Computed values

When Ac4Bi2N2S (C2/m) is calculated with r2SCAN+rVV10, the orbital-resolved DOS at EF for Bi 6s (eV⁻¹ per Bi atom) is 0.009, the orbital-resolved DOS at EF for Bi 6p (eV⁻¹ per Bi atom) is 0.43, the orbital-resolved DOS at EF for Ac 6d (eV⁻¹ per Ac atom) is 0.073, the orbital-resolved DOS at EF for Ac 5f (eV⁻¹ per Ac atom) is 0.031, the orbital-resolved DOS at EF for N 2p (eV⁻¹ per N atom) is 0.039 and the orbital-resolved DOS at EF for S 3p (eV⁻¹ per S atom) is 0.006.

We ran r²SCAN on Co2CrMo (Fm-3m) and found that its average chromium spin moment with its induced spin polarisation included is 2.96 μ_B and its average cobalt spin moment with its induced spin polarisation included is 1.49 μ_B.

When LaRhAu2 (C2/c) is calculated with r²SCAN, the imaginary part of the interband dielectric function at 0.5 eV is 44, the imaginary part of the interband dielectric function at 0.75 eV is 35, the imaginary part of the interband dielectric function at 1 eV is 28, the imaginary part of the interband dielectric function at 1.25 eV is 23, the imaginary part of the interband dielectric function at 1.5 eV is 21 and the imaginary part of the interband dielectric function at 2 eV is 17.

We ran r2SCAN+rVV10 on BaSb3Zn3 (P63/m) and found that its dNN(Zn–Sb) is 2.64 angstrom and its dNN(Ba–Sb) is 3.54 angstrom.

We ran HSE06 on Na4P2S6 (C2/m) and found that its computed direct gap Eg^dir is 4.19 eV and its computed electronic band gap Eg with SOC included is 3.85 eV.

When InO6ScTl2 (R3) is calculated with r²SCAN, the splitting of the top two valence bands is 0.00 eV.

When AgGaAl (I4mm) is calculated with r²SCAN, the E_form is 0.07 eV atom⁻¹.

When B2Nb5Sb (I4/mcm) is calculated with r²SCAN, the Bader partial charge averaged over Nb sites is 0.83 e, the Bader partial charge averaged over B sites is -1.38 e and the Bader partial charge averaged over Sb sites is -1.41 e.

We ran r²SCAN on AlAu4La2Zn3 (P-4m2) and found that its DOS at EF is 0.65 per eV per atom.

When Ge2RhSc3Zn3 (P-62m) is calculated with r²SCAN, the compression modulus is 107 GPa.

We ran r2SCAN+rVV10 on NaLiAl2Te4 (I-4) and found that its effective hole mass parallel to the ab plane is 1.1 m_0 and its effective mass of holes in the c direction is 0.63 m_0.

When AlY2Zn3 (Fmmm) is calculated with r²SCAN, the Bader partial charge averaged over Y sites is 1.61 e, the Bader partial charge averaged over Zn sites is -1.04 e and the Bader partial charge averaged over Al sites is -0.11 e.